At the r²SCAN+rVV10 level, the etch step (*O)3SiF + HF(g) + HF(g) → (*O)2SiF2 + *OH + HF(g) (HF breaking the Si-O back bond, with a second HF as the proton's relay) on amorphous SiO2 with an areal fluorine density of 4.1 atoms/nm² (reacting Si: initial d(Si-F) = 1.56 Å, d(Si-O) = 1.61, 1.62, 1.64 Å, 1.64 Å bond broken, 1.45 nm² supercell) (remark: not checked against measurements; one patch of a glass that a learned potential made; one site of one small amorphous model; the surface is metastable, as it has a lower form) shows a total binding energy of the two coadsorbed reactants relative to the free molecules and surface (negative if bound) of -0.88 eV, a reaction energy ΔEr (free reactants → free products) of -1.23 eV, a rxn energy (sep. reactants → sep. products, best site found) of -1.32 eV, a ΔE (separated reactants → adsorbed products) of -1.64 eV and a desorption energy of the gas-phase product of 0.41 eV.
At the rev-vdW-DF2//r²SCAN+rVV10 level, the reaction N-W(NtBu)2(NMe2)* + NH3 + NH3 → N-W(NtBu)2(NH2)* + HNMe2 + NH3 (co-reactant's ligand exchange; following N-H* + W(NtBu)2(NMe2)2 → N-W(NtBu)2(NMe2)* + HNMe2; the grafted W is bonded to one NH of the surface) on β-Si3N4(0001) with respective NH2 and NH surface densities of 6.0 and 6.0 nm⁻² (computational cell spanning 1.50 nm^2) (remark: not checked against measurements) shows a coadsorption energy of both molecules in the pre-reaction state, negative when bound of -0.70 eV, a reaction energy after byproduct desorption, relative to the separated reactants of 0.37 eV, an E_rxn at the preferred site among those considered (non-interacting reactants to non-interacting products) of 0.25 eV, an energy of the adsorbed products relative to the separated reactants, prior to desorption of 0.38 eV and a combined desorption energy of both gaseous products of -0.01 eV.